Calculations on HfS2 (P-3m1) with V on 11.1% of the Hf sites (1.7×10²¹ cm⁻³) (bulk layered crystal, periodic array of neutral dopants, at the undoped r2SCAN+rVV10 lattice, no spin-orbit coupling) with r2SCAN on r2SCAN+rVV10 geometries (remark: not checked against measurements; one dopant per cell can't show mixed charge states) yield a host-band free-carrier count per dopant of 0.00.

With PBEsol ΔSCF on r2SCAN+rVV10 geometries, we obtain for a Hf atom (bonded to 4 N, and to O of the surface) of intact adsorbed Hf(NMe2)4 on (OH + H)/Si0.5Ge0.5(100) (Si–OH and Ge–H on each dimer, alternate sides of the row) (surface coverage 0.82 nm⁻²) (remark: not checked against measurements; one random arrangement of the alloy; at best metastable, as a reacted form is lower; less sure, as electrons probably drifted into a level that the hole pulls down; less sure for a transition metal in a compound) a change in hafnium 4f7/2 binding energy from Hf bound to 4 N in tetrakis(dimethylamino)hafnium gas of -0.16 eV.

With optB88-vdW//rev-vdW-DF2, we obtain for the CH2CH* + O* → CH2C* + OH* step on the (100) surface of Ir (remark: the same calculation in rev-vdW-DF2 missed its lab check) a ΔE‡ from the separately adsorbed reactants of 0.74 eV.

With RPBE//r2SCAN+rVV10, we obtain for the reaction OH* + H2O2 → OOH* + H2O (surface group's replacement) on hydroxylated wurtzite ZnO(0001) surface with a bridging OH density of 5.6 nm⁻² (periodic surface cell, 1.08 nm²) (remark: not checked against measurements; no saddle was found; the barrier from the intact adsorbed state is unknown; the polar slab has an unscreened field; the product isn't quite the equation's) an overall activation energy, largest rise from any state to a later one, with desorption included of 0.42 eV.

Calculations on the removal of one surface atom as H2O(g) on surface of amorphous InGaZnO4, initially clean, with HCl adsorbed at an areal density of 12.0 nm⁻² (1.16 nm^2 surface supercell) with r2SCAN+rVV10 (remark: not checked against measurements; a rebuilt layer, which a real surface needn't reach; an upper bound; one patch of a glass that a learned potential made) yield an energy cost of removal at the easiest site found, with any ligands abstracted from the surface of 1.08 eV.

Calculations on a Ga atom (bonded to 5 O; 3.17 Å from the defect) at interstitial H (charge -1; as H on metal; nearest metals Ga at 1.5 Å, In at 2.3 Å, Ga at 3.2 Å, In at 3.3 Å and Ga at 3.3 Å) in amorphous In-Ga oxide (In:Ga = 1:1) with r²SCAN (remark: not checked against measurements; a learned potential made the glass; usually not the lowest form at this charge; without the cell's charged background, about 0.2 eV higher per unit of positive charge; with the core hole its sign may differ) yield an initial-state gallium 1s core-electron binding energy minus its mean value in the film without defects of 0.27 eV and an initial-state gallium 1s core-electron binding energy minus that of the same atom without the defect of -0.17 eV.

Calculations on the etch step (*N)(*O)2Si(NH2) + HF(g) + HF(g) → (*N)(*O)2SiF + HF(g) + NH3(g) (HF replacing NH2, with a second HF as the proton's relay) on amorphous Si2N2O with NH2, OH and NH surface densities of 1.7, 3.4 and 3.4 nm⁻², respectively (Si site with initial bond lengths Si-O 1.63, 1.64 Å and Si-N 1.71, 1.72 Å, breaking the 1.71 Å bond, 1.18 nm² cell) with r2SCAN+rVV10 (remark: not checked against measurements; one patch of a glass that a learned potential made; one site of one small amorphous model; the surface is metastable, as it has a lower form) yield an energy change on co-adsorbing the two unreacted molecules (negative means bound) of -1.82 eV.

With r2SCAN+rVV10, we obtain for the reaction O-AlMeCl* + N2H4 → O-AlCl(NHNH2)* + CH4 (co-reactant's ligand exchange; following O-H* + AlMe2Cl → O-AlMeCl* + CH4; the grafted Al is bonded to one O and one OH of the surface) on OH-terminated α-cristobalite SiO2(101) with 4.9 OH nm⁻² as single silanols (slab area 1.63 nm² per cell) a calculated pre-reaction bandgap of the thin slab with surface states included of 5.51 eV, a calculated thin-slab band gap including surface states at the transition state of 5.47 eV and a calculated energy gap of the reacted thin slab including surface states once any gaseous product has left of 4.47 eV.

Calculations on wurtzite GaN with Cr on 16.7% of the cation sites (stress-free, one quasi-random Ga40Cr8N48 cell, lowest unconstrained path found for polarization reversal in 48 formula units) with HSE06 on r2SCAN+rVV10 geometries yield a calculated energy band gap (at the transition state) of 1.52 eV.

Calculations on Sn diffusion along the Σ9 (221)[1-10] symmetric tilt grain boundary in fcc Rh with GGA-PBEsol (remark: the same calculation in r2SCAN missed its lab check) yield a relative stability of substitutional Sn (energy above the lowest-energy Sn state there) of 0.00 eV, an energy of the Sn_Rh–v_Rh pair above the most favourable Sn configuration there of 0.49 eV and a ΔE of the Sn interstitial or interstitialcy vs. the most stable Sn configuration there of 2.04 eV.

With PBEsol on HSE06 geometries, we obtain for Si on Ga's site next to a vacancy of Ga in zinc-blende GaAs (space group F-43m) (charge -1, spin 1/2, about C1 symmetry, nucleus: Ga with 4 As at 2.46 to 2.49 Å, 5.87 Å from the atom with the most spin) (remark: the isotropic part lacks core polarization) an isotropic hf interaction constant a of ⁶⁹Ga of 40.0 MHz and a dipolar hyperfine coupling T(⁶⁹Ga) (A∥ = A_iso + 2T) of 7.63 MHz.

Calculations on substitutional Au on the Sc site in cubic Sc2O3 (24d site, 6-fold O coordination, mean distance 2.12 Å) with DD-RSH-CAM yield an emission FWHM at room temperature for hole capture in charge state -1 of 0.78 eV.

Calculations on polar orthorhombic (Pca21) Hf0.25Zr0.75O2 with Mg on 6.25% of the cation sites and compensating vacancies on 3.12% of the O sites (stress-free, one quasi-random Zr23Hf7Mg2O62 cell) with r²SCAN (remark: not checked against measurements) yield a cell parameter a of 5.245 angstrom, a unit-cell parameter b of 5.067 angstrom and a lattice constant c of 5.102 angstrom.

With PBEsol on HSE06 geometries, we obtain for interstitial H (charge +1; 4.5 Å into the amorphous Al2O3 from the interface; nearest its centre are H at 0.0 Å, O at 1.0 Å and O at 1.8 Å) in a stack of Al2O3 (amorphous) on Ga2O3(-201) (β phase) (remark: atoms' shifts narrowly missed their lab check; one small model of the interface; the glass has partly ordered; includes a wider rearrangement of the stack) a defect-induced initial-state O 1s core-level shift for one atom 1.0 Å from the defect center of 0.97 eV, a defect-induced initial-state O 1s core-level shift for one atom 1.8 Å from the defect center of 0.27 eV, a defect-induced initial-state Al 2p core-level shift for one atom 2.3 Å from the defect center of 0.47 eV, a defect-induced initial-state Al 2p core-level shift for one atom 2.4 Å from the defect center of 0.39 eV, a defect-induced initial-state O 1s core-level shift for one atom 2.4 Å from the defect center of 0.05 eV and a defect-induced initial-state Al 2p core-level shift for one atom 2.6 Å from the defect center of 0.50 eV.

With r2SCAN+rVV10, we obtain for tetragonal P42/nmc Hf0.5Zr0.5O2 with Al substituting 6.25% of the cation sites and F substituting 3.12% of the anion sites (σ = 0, single SQS configuration, Hf15Zr15Al2O62F2) an effective coordination number of O of 3.2, an average bond length l_av of O of 2.111 angstrom, an effective coordination number of F of 1.9 and an average bond length l_av of F of 2.069 angstrom.

Calculations on hydroxylated α-Al2O3(1-102), with 4.1 terminal OH and 4.1 bridging OH per nm², after adsorbing 0.8 HCl per nm² (1.22 nm^2 surface supercell) with r2SCAN+rVV10 (remark: the starting surface has a lower form) yield a mean net atomic charge (Bader) of added Cl with 1 Al neighbors of -0.81 e and a d(Cl-Al), mean for added Cl bonded to 1 Al of 2.287 angstrom.

With RPBE, we obtain for diffusion of the pair of substitutional S and a vacancy on Ni sites in bulk fluorite NiSi2 (remark: not checked against measurements; the defect's lowest form includes an antisite, and might come apart; a path might leave an antisite behind) a migration activation energy of 2.17 eV.

With r2SCAN+rVV10 + harmonic transition-state theory on rescaled r2SCAN geometries and vibrations, we obtain for interstitial O (O_i) diffusion in trigonal Ta2C (space group P-3m1, #164) (1 bar O2 atmosphere, fastest transport direction, lying in the (001) plane, ideal dilute solution assumed, compound formation excluded) (remark: not checked against measurements; one saddle of the network is mostly a move of host atoms, with an assumed prefactor; beyond the dilute limit, so only a formal value) a log₁₀ of the permeability Φ (atoms m⁻¹ s⁻¹) at 100 °C of 24.4, a log₁₀ of the permeability Φ (atoms m⁻¹ s⁻¹) at 400 °C of 21.3 and a log₁₀ of the permeability Φ (atoms m⁻¹ s⁻¹) at 800 °C of 19.9.

Calculations on the reaction AlCl2I* → AlClI* + Cl* on Al-terminated Ni2Al3(10-11) with optB88-vdW//rev-vdW-DF2 (remark: the same calculation in rev-vdW-DF2 missed its lab check) yield a transition-state energy relative to the adsorbed reactant of 0.38 eV and an E_TS − E(gas-phase reactant) of -2.41 eV.

Calculations on the oxygen vacancy near the interface between amorphous Al2O3 and SnO(001) (z = 2.6 Å into a-Al2O3 (z = 0 at interface 2), bonding neighbors: 3 Al) with HSE06+D3(BJ) (remark: one site in one model; a lower structure may be missing; this method missed its lab check) yield a spacing of the (q/q−1) and (q+1/q) charge transition levels, U_eff = ε(q/q−1) − ε(q+1/q), at q = +1 of -0.73 eV.

Calculations on gaseous Mn2(C9H20N3)2(hmds)2 (C9H20N3 has SMILES CCN(CC)C(=[N-])N(CC)CC) (from the crystal with space group P-1, 2 formula units per primitive cell) with r2SCAN on an unrelaxed geometry taken from a crystal (remark: the crystal's bond lengths may be wrong, to judge by measurements) yield an energy of the S = 5 state relative to the broken-symmetry S = 0 state of 24 kJ/mol, an energy of the S = 4 state relative to the broken-symmetry S = 0 state of 159 kJ/mol, an energy of the S = 3 state relative to the broken-symmetry S = 0 state of 214 kJ/mol, an energy of the broken-symmetry S = 1 state relative to the broken-symmetry S = 0 state of 330.0 kJ/mol, an energy of the S = 2 state relative to the broken-symmetry S = 0 state of 349 kJ/mol and an energy of the S = 0 state relative to the broken-symmetry S = 0 state of 660 kJ/mol.

With BEEF-vdW on rev-vdW-DF2 geometries, we obtain for an ordered monolayer of the phosphonic acid C2H7O3P (R-PO(OH)2 → RPO3H* + ½ H2, R = ethyl) on clean Cu(111) (remark: not checked against measurements; a small difference, which magnifies errors) an incremental reaction energy per added molecule (4.55 → 5.21 nm⁻², negative if exothermic) of 0.5 eV.

Calculations on DB_Si (Si2O back-bond configuration) with added Cl near the Al2O3/Si(001) interface (top interface Al2O3/Si(001), no. 1, 0.6 Å on the Si side) with HISS (remark: one site in one model; shallow levels aren't counted; a lower structure may be missing) yield a Fermi-level-independent charge state within the band gap of Si of 0.00 e.

With r2SCAN+rVV10 on rescaled rev-vdW-DF2 geometries, we obtain for substitutional Ta at a top-layer Co site of the Co/Si-terminated CoSi2(110) surface (remark: the same calculation in rev-vdW-DF2 missed its lab check on pure metals; reference state: metastable, as the impurity lies lower away from the site) a seg. energy (ref. like site at depth 3.8 Å, negative favors this site) of -1.26 eV.